| formula | space group | case | theory | remark | surface energy per unit area [J m-2] | lab value |
|---|---|---|---|---|---|---|
| N2 Nb1 V1(11$\bar{2}$0) | No. 156 | 4.7 Å film | PET-OMAD-S (machine-learned potential) | - | 1.4 | - |
| Cr1 Mo3 N4(11$\bar{2}$0) | No. 187 | 4.2 Å film | DFT-LDA | doubtful: it includes the strain energy of another functional's geometry | 2.9 | - |
| As1 Ga3 P2(100) | No. 119 | 3.9 Å film | SCAN | doubtful: it includes the strain energy of another functional's geometry | 0.7 | - |
| Al1 B2 Ga1 N4(11$\bar{2}$0) | No. 156 | 5.8 Å film | GGA-PBE | - | 0.2 | - |
| baddeleyite-type titania(100) | - | 14.1 Å film | GGA-PBEsol | - | 1.2 | TiO2 (rutile, P42/mnm): mean surface energy 2.2 J/m² (surface enthalpy) |
| MgSiO3 | C2/m | (100) surface, 5.2 Å film | GGA-PBE | doubtful: it includes the strain energy of another functional's geometry | 0.8 | - |
| GaAlNP | R3m | (11-20) surface, 3.5 Å film | PET-MAD-S 1.6 (machine-learned potential) | - | 0.6 | - |
| S3 Sb4 Te3(010) | No. 12 | 8.2 Å film | GGA-PBE | - | 0.1 | - |
| modderite (cobalt arsenide) | - | (001) slab, 8.8 Å film | DFT-LDA | doubtful: it includes the strain energy of another functional's geometry | 1.6 | - |
| B3 aluminum arsenide(110) | - | 4.0 Å film | r2SCAN meta-GGA | - | 0.7 | - |
| Al2 As2 Ga1 P1(010) | No. 44 | 12.0 Å film | GGA-PBE | - | 0.7 | - |
| Mo1 Ni4 V1(110) | No. 12 | 7.4 Å film | PET-OMat-S (machine-learned potential) | - | 2.9 | - |